{"compound": "(331)-oriented PaN2 surface", "space_group": "Fm-3m, #225", "method": "DFT (r2SCAN)", "surface energy per unit area [J m⁻²]": 0.03}